First-principles data

[DFT-PBE] AgAlTe2 (I-42d), +2.25% biaxial strain in the (001) plane (remark: doubtful): static relative permittivity = 11.1
[DFT-PBE] anatase titanium dioxide (I41/amd, no. 141): static relative permittivity = 59.5; vs measured: static permittivity 31 (anatase)
[DFT-PBE] rutile zinc fluoride: static relative permittivity = 8.6
[DFT-PBE] Ge5HfN8 (Pm, no. 6): static relative permittivity = 11.0
[DFT-PBEsol] lithium metaborate (I-42d, no. 122), -1.5% [001] uniaxial strain, lateral dimensions fixed (remark: doubtful: the pseudopotential, basis or grid may have caused an error): static relative permittivity = 7.7
[DFT-r2SCAN] β-silicon nitride, -2.4% equibiaxial strain in (0001), other strain components zero: static relative permittivity = 7.6; vs measured: unstrained Si3N4 (β, P63/m): static permittivity 7.9 (ceramic, 298 K)
[DFT-PBEsol] ordered Mg0.25Zn0.75O (P3m1, no. 156), -2% uniaxial deformation along [0001] (remark: doubtful): static relative permittivity = 8.7
[DFT-r2SCAN] InAl2GaO6 (R3): static relative permittivity = 12.4